Simulation summary

otherwise clean InAs(001) with the β2(2×4) reconstruction, reaction H* → H(g) (desorption of a radical) at a surface In atom at the trench's edge, a neighbouring As bears nothing, 2.96 nm² cell | r2SCAN+rVV10 | pre-cleavage In-H bond length 1.73 Å